DFT results

formula  system  theory  remark  thermochemical threshold at 0 K [eV]
gas-phase dissociative electron attachment e⁻ + ZnMe(SH) → Zn(SH) + CH3⁻  -  ωB97M-V//ωB97X-D3(BJ)  not checked against measurements  3.11
gas-phase ion-pair formation e⁻ + acnac → CH3NCCHC(O)CH3⁺ + CH3⁻ + e⁻  parent molecule: the neutral radical of the 4-methylamino-3-penten-2-onato ligand  r2SCAN-D4//ωB97X-D3(BJ)  not checked against measurements  9.65